Compound  Space group  Functional  Result
ScAg4Zn5  P4/mmm  r²SCAN  bulk modulus 100 GPa
NiFe2B  Pnma  r²SCAN  states at the Fermi level per eV per atom of its element (Fe 3d) 0.59; states at the Fermi level per eV per atom of its element (Ni 3d) 0.44; states at the Fermi level per eV per atom of its element (B 2p) 0.19
Na2Pt3O8  C2/m  r²SCAN  volume 13.1 Å³/atom
Ru2MgSi2  P4/mbm  r²SCAN  plasma frequency 4.68 eV; rms Fermi velocity 5.96 ×10⁵ m/s; resistivity times mean free path 13.9 ×10⁻¹⁶ Ω m²; lowest plasma frequency 4.56 eV; highest plasma frequency 4.92 eV; resistivity times mean free path along best axis 12.4 ×10⁻¹⁶ Ω m²
C11b CuHf2  -  r²SCAN  interband ε2 (3 eV) 19; interband ε2 (5 eV) 9.5
Ga4Mn3CaO12  Im-3  r2SCAN+U  energy of formation -2.14 eV/atom
Ga3PtRh  Immm  r²SCAN  interband ε2 (0.5 eV) 70; interband ε2 (0.75 eV) 61; interband ε2 (1 eV) 38; interband ε2 (1.25 eV) 27; interband ε2 (1.5 eV) 22; interband ε2 (2 eV) 18
CuZr  Pnma  r²SCAN  reflectance (450 nm) 45 %; reflectance (550 nm) 54 %; reflectance (633 nm) 56 %; reflectance (650 nm) 56 %
Al2Mg6Ba  P4/mmm  r²SCAN  shear modulus 25.7 GPa; Young's modulus 63.2 GPa; Poisson ratio 0.23; density 2.47 g/cm³; hydrostatic bulk modulus 38.5 GPa; universal anisotropy index 2.3
Ta3NpO10  Fddd  r²SCAN  energy above hull 0.0 meV/atom; cohesive energy 7.23 eV/atom; density 8.21 g/cm³; formation energy with spin-orbit coupling -3.185 eV/atom
C11H10Cl2N2NiO  P-1  r2SCAN+rVV10  calculated least direct gap 1.46 eV
ZnIrTi2  Cmcm  r²SCAN  resistivity times mean free path along worst axis 23.5 ×10⁻¹⁶ Ω m²
Fe2MgBiO6  R3  r2SCAN+U  electrons per atom (filled shells, Bi 6s) 1.5; band centre from the Fermi level (filled shells, Bi 6s) -8.98 eV; electrons per atom (filled shells, Bi 6p) 1.2; band centre from the Fermi level (filled shells, Bi 6p) -4.85 eV; electrons per atom (filled shells, Fe 3d) 5.7; band centre from the Fermi level (filled shells, Fe 3d) -6.30 eV
NbLiRbBr6  P-31c  r2SCAN+rVV10  hole mass (in the ab plane) 11 m_e; hole mass (along c) 17 m_e
Nb3Bi5O15  Pnc2  r2SCAN+rVV10  hole mass (along b) 4.1 m_e; hole mass (along c) 5.2 m_e
AuCuPt2Sc4  R-3m  r²SCAN  resistivity times mean free path along worst axis 11.7 ×10⁻¹⁶ Ω m²
CaMgIr  Pnma  r²SCAN  states at the Fermi level 0.45 per eV per atom
Sn4CuPd3Ca2  P-4m2  r²SCAN  interband ε2 (0.5 eV) 81; interband ε2 (0.75 eV) 37; interband ε2 (1 eV) 24; interband ε2 (1.25 eV) 22; interband ε2 (1.5 eV) 20; interband ε2 (2 eV) 8.1
V3Mn4Ga  Pmmm  r²SCAN  energy of formation -0.27 eV/atom
C12H21CuN2Si  P-1  r2SCAN+rVV10  calculated band gap 3.31 eV
FeSb2O4  P42/m  r2SCAN+U shifted to the HSE06 gap  calculated onset above band gap 1.18 eV; onset of direct absorption at 10 per μm 3.39 eV; direct absorption at 589 nm 0.68 per μm; efficiency of an ideal solar cell 0.5 μm thick by direct absorption 13.7 %
SnCuCoTi  F-43m  r²SCAN  electrons per atom (filled shells, Sn 5s) 1.3; band centre from the valence band top (filled shells, Sn 5s) -8.98 eV; electrons per atom (filled shells, Sn 5p) 3.4; band centre from the valence band top (filled shells, Sn 5p) -4.14 eV
NiCoTiMg  F-43m  r²SCAN  electrons per atom (filled shells, Ti 3d) 3.1; band centre from the Fermi level (filled shells, Ti 3d) -2.06 eV; electrons per atom (filled shells, Co 3d) 7.9; band centre from the Fermi level (filled shells, Co 3d) -2.13 eV; electrons per atom (filled shells, Ni 3d) 8.9; band centre from the Fermi level (filled shells, Ni 3d) -2.27 eV
Ac5Np2O12  P1  r2SCAN+U  energy above hull 72 meV/atom; density 8.57 g/cm³